{"compound": "AlScCu₂Cl₈", "space_group": "C2", "method": "DFT-r2SCAN", "mean distance from Sc to its 4 nearest neighbours [Å]": 2.358, "mean distance from Al to its 4 nearest neighbours [Å]": 2.157}
{"compound": "GaScAg₂SSe₃", "space_group": "P1", "method": "DFT-HSE06", "mean distance from Sc to its 4 nearest neighbours [Å]": 2.546}